Simulation summary

Ca17CuMo5ReO36 (P1), (001) surface
functional: r2SCAN
E_surf: 1.0 J/m^2

MgBeSi2P4 (No. 82)
functional: HSE06 with spin-orbit coupling
offset of the lowest direct bandgap above the fundamental bandgap (HSE06 hybrid functional with spin–orbit interaction): 0.00 eV
SOC-induced band gap narrowing (HSE06): 0.02 eV

Li5Y5Al4Si2P4N20 (No. 82)
functional: PBEsol, at the ground state's structure
estimated energy separation from the Ce³⁺ 5d state to the conduction band minimum: 0.82 eV

CsCu2Sb (cesium copper antimonide) (No. 12)
functional: r2SCAN+rVV10
remark: the magnetic order is undecided
maximum on-site magnetic moment: 0.03 μB
μ_0M: 0.02 T
absolute value of the spin polarization at E_F: 27 %

NaCl-type YSb
functional: the RPA on formation and cohesion (on r2SCAN's orbitals)
energy of formation from the elements within the RPA: -1.37 eV per atom
cohesive energy in the random-phase approximation: 4.87 eV per atom
experimental value: formation enthalpy -50 kcal/mol, or -1.08 eV/atom (NaCl type), cohesive energy 911 kJ/mol (heats of formation)

Sr7PbS8 (strontium lead sulfide) (No. 123)
functional: HSE06
bandgap calculated with spin–orbit coupling (SOC): 2.47 eV

Zr8Ga3Ge11BiTe (No. 38)
functional: r2SCAN
ρ: 7.52 g/cm3
density of states at the Fermi level: 0.264 per eV per atom

HfTi2CN2 (No. 156), (01-12)-oriented surface
functional: the study of adsorption in BEEF-vdW (on RPBE's structures)
BEEF-vdW ensemble uncertainty in the H adsorption energy: 0.24 eV